Computed values

* adsorbed Hf monomer on Si(100)-(2×1) with one Cl at each end of every surface dimer: r2SCAN+rVV10 (remark: this method missed its lab check on metal adatoms; one such structure, met by chance) E_ads relative to the isolated atom, incorporated or surface-restructured configuration -7.163 eV
* individual Ta atom on an uncovered InP(110) substrate: r2SCAN+rVV10 (remark: this method missed its lab check on metal adatoms; a lower site may have been missed; one such structure, met by chance) E_ads relative to the isolated atom, incorporated or surface-restructured configuration -5.697 eV
* a single Fe adatom at a close-packed step of V(110): PBEsol (remark: the same calculation in r2SCAN+rVV10 missed its lab check on metal adatoms; functionals disagree on its spin; one such structure, met by chance) E_ads relative to the isolated atom, incorporated or surface-restructured configuration -6.090 eV
* a single W adatom on one layer of pseudomorphic Ru on Mo(110): r2SCAN+rVV10 (remark: this method missed its lab check on metal adatoms; the added element's arrangement is assumed; one such structure, met by chance) E_ads relative to the isolated atom, incorporated or surface-restructured configuration -6.968 eV
* one Pt adatom on the Cu(110) surface biaxially compressed by 3%: r2SCAN+rVV10 (remark: this method missed its lab check on metal adatoms; one such structure, met by chance) E_ads relative to the isolated atom, incorporated or surface-restructured configuration -5.936 eV
* isolated B adatom on the clean p(2×2) buckled-dimer Ge(100) surface: r2SCAN+rVV10 (remark: not checked against measurements; a lower site may have been missed; one such structure, met by chance) E_ads relative to the isolated atom, incorporated or surface-restructured configuration -4.504 eV
* a single Zr adatom on Rh(110): PBEsol (remark: the same calculation in r2SCAN+rVV10 missed its lab check on metal adatoms; one such structure, met by chance) E_ads relative to the isolated atom, incorporated or surface-restructured configuration -9.047 eV
* single iridium atom on the (100) face of gold: r2SCAN+rVV10 (remark: this method missed its lab check on metal adatoms; functionals disagree on its spin; one such structure, met by chance) E_ads relative to the isolated atom, incorporated or surface-restructured configuration -5.326 eV
* Nb/Ru(0001) (single adatom, 1 ML H in fcc hollows): r2SCAN+rVV10 (remark: this method missed its lab check on metal adatoms; one such structure, met by chance) E_ads relative to the isolated atom, incorporated or surface-restructured configuration -5.483 eV